crystal; symmetry; case; theory; remark; result; experiment
monoclinic Ga2In3Sb5; Cm; +1.2% uniaxial strain along [100]; PET-MAD-S 1.6+D3(BJ) (machine-learned potential); -; average volume per atom 32.1 Å^3/atom; -
cubic titanium; Fm-3m; -; r2SCAN; -; compression modulus 114 GPa; Ti (P63/mmc): bulk modulus 106 GPa (298 K)
Ga4TeSe3; P3m1; at 3 GPa; PBEsol+D3(BJ); -; electron effective mass m* 0.29 m0; -
orthorhombic Ir3PtRu2Si3; Amm2; -; PBEsol; -; "crystallographic density Dx 14.16 g/cm3; average nearest-neighbor distance 2.360 Å; lattice parameter a 3.766 Å; b lattice parameter 10.29 Å; unit-cell edge length c 6.402 Å; avg. 1NN shell distance (Ir site) 2.639 Å"; -
monoclinic Ge4SeSnTe4; Cm; +2% biaxial strain in the (010) plane, other dimensions held; r2SCAN; -; "average nearest-neighbor distance 2.787 Å; minimum first-shell distance around Te 2.822 Å; longest center-to-vertex distance in the Te coordination polyhedron 3.456 Å"; -
ScGa2AlO6; R3; R3 order with 23% unlike pairs; revPBE; doubtful: it includes the strain energy of another functional's geometry; total energy with respect to the R3 configuration with 46% unlike-atom pairs -4.054 meV per atom; -
cubic AlLiLu4S8; F-43m; -; MACE-MPA-0 (machine-learned potential); -; "Voigt–Reuss–Hill shear modulus 27.03 GPa; isotropic Young's modulus in the Voigt–Reuss–Hill (VRH) scheme 70.05 GPa; c11 86.19 GPa; c12 42.62 GPa; c44 31.23 GPa"; -
monoclinic Al6Cu3Pt; Pm; -; LDA; -; electronic density of states near the Fermi level (within about 0.2 eV) 0.267 states/eV per atom; -